Computed values

Calculations on trigonal Cu4Ca3Sr (space group P3m1, #156) with HISS yield a density of states within about 0.2 eV of the Fermi level of 0.469 states/eV per atom.
With DFT-PBEsol, we obtain for orthorhombic Ga2PtCa (001) (space group Cmcm, #63) (3.5 Å thick film) a density of states within about 0.2 eV of the Fermi level of 0.804 states/eV per atom.
Calculations on VTiSi4 (space group F222) with DFT-PBEsol yield a density of states within about 0.2 eV of the Fermi level of 0.337 states/eV per atom.
Calculations on rhombohedral Ni2BaGe (11-20) (space group R-3m, #166) (8.2 Å thick film) with DFT-HSE06 (remark: doubtful) yield a density of states within about 0.2 eV of the Fermi level of 0.580 states/eV per atom.
Calculations on tetragonal AlAuTa (001) (space group P4/nmm, #129) (8.7 Å thick film) with DFT-PBEsol yield a density of states within about 0.2 eV of the Fermi level of 0.431 states/eV per atom.
With DFT-r2SCAN, we obtain for tetragonal Mo3WTa2N4 (110) (space group P4mm, #99) (4.2 Å thick film) a density of states within about 0.2 eV of the Fermi level of 0.809 states/eV per atom.
Calculations on tetragonal Ga2Rh3V (110) (space group P4/mmm, #123) (4.0 Å thick film) with DFT-PBEsol yield a density of states within about 0.2 eV of the Fermi level of 0.994 states/eV per atom.
With DFT-HSE06, we obtain for trigonal TiZrN2 (10-10) (space group P-3m1, #164) (6.3 Å thick film) (remark: doubtful) a density of states within about 0.2 eV of the Fermi level of 0.291 states/eV per atom.
With rev-vdW-DF2, we obtain for monoclinic Sn2In2Ag3 (110) (space group C2/m, #12) (9.0 Å thick film) a density of states within about 0.2 eV of the Fermi level of 0.383 states/eV per atom.
With DFT-HSE06, we obtain for orthorhombic Ni5Mn (space group Cmmm, #65) a density of states within about 0.2 eV of the Fermi level of 0.304 states/eV per atom, a spin polarisation near the Fermi level of -24.29 % and a largest spin moment on one atom of 3.911 μB.
Calculations on tetragonal InNb8 (100) (space group I4/mmm, #139) (14.7 Å thick film) with DFT-PBEsol yield a density of states within about 0.2 eV of the Fermi level of 1.132 states/eV per atom.
Calculations on the (11-20) surface of BaAuO2 (space group P63/mmc) (10.5 Å film) with r²SCAN+D3(BJ) (remark: doubtful: a missing or small moment may come from starting with too little spin, or none) yield a density of states within about 0.2 eV of the Fermi level of 1.618 states/eV per atom.
With r²SCAN+SOC, we obtain for monoclinic ZnPdLa2 (110) (space group P21/m, #11) (10.6 Å thick film) a density of states within about 0.2 eV of the Fermi level of 1.018 states/eV per atom.
Calculations on monoclinic AlGaIr2Ca2 (001) (space group C2/c, #15) (8.3 Å thick film) with DFT-PBEsol yield a density of states within about 0.2 eV of the Fermi level of 0.538 states/eV per atom.
Calculations on a (010) thin film of CuPdSr3 (~8 Å thick, indexed on the ordered crystal's axes) with DFT-PBEsol yield a density of states within about 0.2 eV of the Fermi level of 0.657 states/eV per atom.
Calculations on a (11-20) film of WTi2VC4 (about 8 Å thick, with Nb for the outermost Ti) with DFT-PBEsol yield a density of states within about 0.2 eV of the Fermi level of 0.506 states/eV per atom.